GeP (germanium monophosphide), nanosheet
functional: DFT-LDA
lattice constant a: 3.581 Å
lattice constant b: 20.96 Å
height between the outermost atoms: 4.901 Å

Mg3S2Se in #156, As substitutional on S (site 2 of 2), 1 of 8 replaced
functional: DFT-LDA
lattice constant a: 4.031 Å
lattice constant c: 10.00 Å
mean distance from the doped site to its 4 nearest neighbours: 2.572 Å
change in volume per atom: 1.749 %

C49 TiSi2 in Cmcm, Ge substituting for Si (next to 4 Si and 4 Ti), 25% Ge
functional: GGA-PBE
lattice constant a: 3.587 Å
lattice constant b: 13.76 Å
lattice constant c: 3.615 Å
mean distance from the doped site to its 8 nearest neighbours: 2.632 Å
change in volume per atom: 3.621 %

wurtzite aluminium antimonide in #186
functional: GGA-PBEsol
lattice constant a: 4.349 Å
lattice constant c: 7.161 Å
density: 4.212 g/cm³
mean distance to the nearest neighbour: 2.668 Å
shortest distance between two atoms: 2.668 Å
experiment: AlSb (F-43m): density 4.26 g/cm³ (300 K)

zinc-blende SnC in F-43m
functional: GGA-PBE
lattice constant a: 5.087 Å
density: 6.594 g/cm³
mean distance to the nearest neighbour: 2.203 Å
shortest distance between two atoms other than H: 2.203 Å

TaNb2N3 in P-6m2
functional: GGA-PBEsol
lattice constant a: 2.931 Å
lattice constant c: 8.587 Å

MoSeTe in #164, Sb substitutional on Se, 1 of 8 replaced
functional: rev-vdW-DF2
lattice constant a: 3.438 Å
lattice constant c: 13.45 Å
mean distance from the doped site to its 3 nearest neighbours: 2.736 Å
change in volume per atom: 0.354 %

ordered PbS0.4Se0.6 in #12
functional: r2SCAN meta-GGA
lattice constant a: 14.29 Å
lattice constant b: 4.313 Å
lattice constant c: 10.56 Å

Cd5HgS6 in P3m1, As substituting for S (site 1 of 6), 1 in 18
functional: GGA-PBEsol
lattice constant a: 4.127 Å
lattice constant c: 20.32 Å
mean distance from the doped site to its 4 nearest neighbours: 2.573 Å
change in volume per atom: 0.635 %

ordered SnS1.5Se0.5 in #156
functional: PBE+D3(BJ)
lattice constant a: 3.708 Å
lattice constant c: 11.70 Å

rock-salt scandium monophosphide
functional: GGA-PBE
lattice constant a: 5.315 Å
experiment: a = 5.312 Å (NaCl type)

zinc-blende aluminum monophosphide in #216, Si substitutional on P, 1 of 16 replaced
functional: GGA-PBE
lattice constant a: 5.521 Å
mean distance from the doped site to its 4 nearest neighbours: 2.431 Å
change in volume per atom: 0.851 %

ordered Cd0.6Hg0.4S in #160, Bi substitutional on S (site 1 of 5), dopant: Bi, 5%
functional: r2SCAN meta-GGA
lattice constant a: 4.192 Å
lattice constant c: 51.59 Å
mean distance from the doped site to its 4 nearest neighbours: 2.795 Å
change in volume per atom: 2.062 %

InCuSTe in #160, Ni substitutional on Cu, 1 of 7 replaced
functional: r2SCAN meta-GGA
lattice constant a: 4.180 Å
lattice constant c: 20.41 Å
mean distance from the doped site to its 4 nearest neighbours: 2.382 Å
change in volume per atom: -0.709 %

Nb in Im-3m, V substituting for Nb, 1 in 32
functional: r2SCAN meta-GGA
lattice constant a: 3.294 Å
mean distance from the doped site to its 8 nearest neighbours: 2.809 Å
change in volume per atom: -0.761 %

MgSiO3 in C2/m, F substituting for O (site 2 of 3), 1 in 18
functional: DFT-LDA
lattice constant a: 12.36 Å
lattice constant b: 2.949 Å
lattice constant c: 5.524 Å
mean distance from the doped site to its nearest neighbour: 1.877 Å
change in volume per atom: 1.798 %

CuLi5Cl6 in #156
functional: GGA-PBE
lattice constant a: 3.917 Å
lattice constant c: 18.91 Å

VInSe4 in #10
functional: PBE+D3(BJ)
lattice constant a: 5.622 Å
lattice constant b: 3.491 Å
lattice constant c: 6.739 Å
density: 6.058 g/cm³
mean distance to the nearest neighbour: 2.529 Å
β of the conventional cell: 93.28 °

Ga2In3P4As in #44
functional: GGA-PBEsol
lattice constant a: 4.049 Å
lattice constant b: 4.060 Å
lattice constant c: 28.84 Å
density: 4.783 g/cm³
mean distance to the nearest neighbour: 2.455 Å
shortest distance between two atoms: 2.397 Å

ZnMg2S3 in #164
functional: GGA-PBEsol
lattice constant a: 3.628 Å
lattice constant c: 8.870 Å
density: 3.453 g/cm³
mean distance to the nearest neighbour: 2.552 Å
shortest distance between two atoms: 2.527 Å

GeSi3C3Sn in #156
functional: GGA-PBEsol
lattice constant a: 3.367 Å
lattice constant c: 11.34 Å

GeSi15 in Amm2, P substituting for Si (site 4 of 8), 1 in 30
functional: GGA-PBEsol
lattice constant a: 7.700 Å
lattice constant b: 7.701 Å
lattice constant c: 10.82 Å
mean distance from the doped site to its 4 nearest neighbours: 2.346 Å
change in volume per atom: -0.796 %

AlIn2ScN4 in #111, Cd substitutional on In, dopant: Cd, 6.25%
functional: GGA-PBE
lattice constant a: 4.865 Å
lattice constant c: 4.793 Å
mean distance from the doped site to its 4 nearest neighbours: 2.247 Å
change in volume per atom: 0.144 %

Sn3C2Ge in P3m1
functional: rev-vdW-DF2
lattice constant a: 3.790 Å
lattice constant c: 19.37 Å

CdNi2O4 in #88, Al substitutional on Cd, 1 of 4 replaced
functional: GGA-PBEsol
lattice constant a: 5.812 Å
lattice constant c: 8.615 Å
mean distance from the doped site to its 4 nearest neighbours: 1.818 Å
change in volume per atom: -3.476 %

SnTi2ZrTe8 in #10
functional: PBE+D3(BJ)
lattice constant a: 6.373 Å
lattice constant b: 7.819 Å
lattice constant c: 6.763 Å

Pt7Co6Fe in #123, Pb substitutional on Pt (site 3 of 4), dopant: Pb, 14.3%
functional: GGA-PBE
lattice constant a: 2.770 Å
lattice constant c: 26.09 Å
mean distance from the doped site to its 12 nearest neighbours: 2.888 Å
change in volume per atom: 5.051 %

YLa3O6 in #156
functional: GGA-PBEsol
lattice constant a: 3.844 Å
lattice constant c: 11.94 Å

VMoS4 in #187, Fe substitutional on vanadium, 1 of 4 replaced
functional: PBE+D3(BJ)
lattice constant a: 3.123 Å
lattice constant c: 11.82 Å
mean distance from the doped site to its 6 nearest neighbours: 2.282 Å
change in volume per atom: -1.353 %

ordered Mg0.5Zn0.5I2 in #10
functional: PBE+D3(BJ)
lattice constant a: 6.763 Å
lattice constant b: 4.070 Å
lattice constant c: 7.071 Å
density: 5.097 g/cm³
mean distance to the nearest neighbour: 2.864 Å
β of the conventional cell: 90.10 °

CuPt-ordered Ga0.5Al0.5As in #160, Sb substitutional on As (next to 1 Al and 3 Ga), 1 of 14 replaced
functional: GGA-PBEsol
lattice constant a: 4.043 Å
lattice constant c: 19.81 Å
mean distance from the doped site to its 4 nearest neighbours: 2.605 Å
change in volume per atom: 1.615 %

Ga4P2AsSb in #38, Si substitutional on As, 1 of 4 replaced
functional: r2SCAN meta-GGA
lattice constant a: 3.993 Å
lattice constant b: 7.962 Å
lattice constant c: 11.48 Å
mean distance from the doped site to its 4 nearest neighbours: 2.418 Å
change in volume per atom: -0.337 %